non-crystalline GeO2, one H2 molecule, at one cell's bottleneck, in a ring of 9 Ge and 9 O atoms, centred 2.29 Å from the nearest atom of the undisturbed glass, closest contact H to O 2.42 Å | r2SCAN+rVV10 (remark: a learned potential made the glass; the top is approximate, as no saddle converged) | site-to-site jump distance across the barrier: 6.4 Å | largest net atomic displacement in the glass network on barrier crossing: 0.4 Å | migration energy E_m for that individual jump from its shallower side, computed with coarser settings: 0.24 eV | diffusion barrier of that individual hop from its more stable site, with coarser settings: 0.32 eV
non-crystalline SiO2 with 1 mol of OH per 6 mol of Si (simulation cell Si36O75H6), one Cl2 molecule, at one cell's bottleneck, in a ring of 8 Si and 8 O atoms, centred 0.69 Å from the nearest atom of the undisturbed glass, closest contact Cl to H 2.17 Å | r2SCAN+rVV10 (remark: the glass is a bond-switching model; a lower path may be missing) | site-to-site jump distance across the barrier: 2.3 Å | largest net atomic displacement in the glass network on barrier crossing: 0.5 Å | migration energy E_m for that individual jump from its shallower side, computed with coarser settings: 0.24 eV | diffusion barrier of that individual hop from its more stable site, with coarser settings: 0.60 eV
non-crystalline GeSe2, one CO molecule, at the bottleneck in one periodic cell, closest contact 3.06 Å between O of the gas and Se of the glass, opening centred 2.36 Å from the nearest atom of the undisturbed structure | r2SCAN+rVV10 (remark: a learned potential made the glass; one of the path's saddles is unconfirmed, so the barrier may be too low) | site-to-site jump distance across the barrier: 4.8 Å | largest net atomic displacement in the glass network on barrier crossing: 0.9 Å | migration energy E_m for that individual jump from its shallower side, computed with coarser settings: 0.29 eV | diffusion barrier of that individual hop from its more stable site, with coarser settings: 0.62 eV
non-crystalline Al3O3N, one N2 molecule, at one cell's bottleneck, in a ring of 6 Al and 6 O atoms, centred 0.77 Å from the nearest atom of the undisturbed glass, closest contact N to Al 1.92 Å | r2SCAN+rVV10 (remark: a learned potential made the glass; bonds of the glass change; for the intact gas, which may also react with the glass; a lower path may be missing) | site-to-site jump distance across the barrier: 4.8 Å | largest net atomic displacement in the glass network on barrier crossing: 1.3 Å | migration energy E_m for that individual jump from its shallower side, computed with coarser settings: 0.79 eV | diffusion barrier of that individual hop from its more stable site, with coarser settings: 2.78 eV
SiOₓ (amorphous, x = 1.75, cell formula Si40O70), one triplet O2 molecule, at one cell's bottleneck, in a ring of 7 Si and 7 O atoms, centred 1.99 Å from the nearest atom of the undisturbed glass, closest contact O to O 2.49 Å | r2SCAN+rVV10 (remark: the glass is a bond-switching model; the search can miss sites where the gas takes an electron or reacts) | site-to-site jump distance across the barrier: 8.2 Å | largest net atomic displacement in the glass network on barrier crossing: 0.0 Å | migration energy E_m for that individual jump from its shallower side, computed with coarser settings: 0.96 eV | diffusion barrier of that individual hop from its more stable site, with coarser settings: 0.98 eV
non-crystalline LaAlO3, one He atom, at one cell's bottleneck, in a ring of 3 Al, 1 La and 4 O atoms, centred 2.04 Å from the nearest atom of the undisturbed glass, closest contact He to O 2.20 Å | r2SCAN+rVV10 (remark: a learned potential made the glass) | site-to-site jump distance across the barrier: 2.7 Å | largest net atomic displacement in the glass network on barrier crossing: 0.2 Å | migration energy E_m for that individual jump from its shallower side, computed with coarser settings: 0.36 eV | diffusion barrier of that individual hop from its more stable site, with coarser settings: 0.46 eV
non-crystalline Ga2O3, one Ne atom, at one cell's bottleneck, in a ring of 5 Ga and 5 O atoms, centred 1.52 Å from the nearest atom of the undisturbed glass, closest contact Ne to O 2.22 Å | r2SCAN+rVV10 (remark: a learned potential made the glass; bonds of the glass change) | site-to-site jump distance across the barrier: 4.4 Å | largest net atomic displacement in the glass network on barrier crossing: 0.6 Å | migration energy E_m for that individual jump from its shallower side, computed with coarser settings: 0.62 eV | diffusion barrier of that individual hop from its more stable site, with coarser settings: 1.52 eV
SiOₓ (amorphous, x = 1.5, cell formula Si44O66), one He atom, at one cell's bottleneck, in a ring of 10 Si and 9 O atoms, centred 2.55 Å from the nearest atom of the undisturbed glass, closest contact He to O 2.58 Å | r2SCAN+rVV10 (remark: the glass is a bond-switching model) | site-to-site jump distance across the barrier: 3.5 Å | largest net atomic displacement in the glass network on barrier crossing: 0.0 Å | migration energy E_m for that individual jump from its shallower side, computed with coarser settings: 0.05 eV | diffusion barrier of that individual hop from its more stable site, with coarser settings: 0.05 eV